Calculated properties

| formula | space group | case | theory | remark | defect formation energy [eV] |
|---|---|---|---|---|---|
| CaMg2Cu2 | C2/m, #12 | neutral Mg-on-Cu antisite defect (Mg_Cu), 45-atom supercell, referenced to the pure elements | vdW-DF3-opt2 | doubtful: it includes the strain energy of another functional's geometry | 0.68 |
| In2AlP2As | P3m1 | neutral Al-on-In antisite (site 3 of 4), 48-atom cell, from the pure elements | TPSS | doubtful: it includes the strain energy of another functional's geometry | -0.89 |
| LaBiO2Te | I4mm | neutral La vacancy, 25-atom cell, from the pure elements | HSE06 | doubtful: the cell, or its vacuum, may be too small for this result | 8.95 |
| BaSr2Sc2O6 | I4/mmm, #139 | neutral Sc-on-Sr antisite defect (Sc_Sr), 33-atom supercell, referenced to the pure elements | HSE06 | doubtful: it includes the strain energy of another functional's geometry | 0.59 |
| NbPt6Sn | P4/mmm, #123 | neutral Pt-on-Nb antisite defect (Pt_Nb), 32-atom supercell, referenced to the pure elements | HSE06 | doubtful: it includes the strain energy of another functional's geometry | 2.05 |
| Sc10Sn3Sb3 | P-62m | neutral Sc-on-Sn antisite, 32-atom cell, from the pure elements | PET-OMat-S (machine-learned potential) | - | 2.98 |
| In8N5As3 | P3m1 | neutral N vacancy (site 1 of 5), 48-atom cell, from the pure elements | PET-OMat-S (machine-learned potential) | - | 0.18 |
| LaY2Al9 | C2/m, #12 | neutral Y-on-Al antisite defect (Y_Al) (site 1 of 3), 36-atom supercell, referenced to the pure elements | r²SCAN | - | 1.92 |
| LaZnAl | Imm2 | neutral La vacancy (site 1 of 2), 24-atom cell, from the pure elements | HSE06 | doubtful: it includes the strain energy of another functional's geometry | 2.84 |
| YPdAs2 | C2/m, #12 | neutral vacancy on the As sublattice (V_As) (4-fold site), 32-atom supercell, referenced to the pure elements | PET-OMAD-S (machine-learned potential) | - | 1.43 |
| Ag5InF8 | C2/m, #12 | neutral vacancy on the F sublattice (V_F) (site 1 of 3), 28-atom supercell, referenced to the pure elements | r²SCAN | - | 3.87 |
| Mg3CuAl3Ge2 | P31m | neutral Al vacancy, 27-atom cell, from the pure elements | HSE06 | doubtful: it includes the strain energy of another functional's geometry | 0.84 |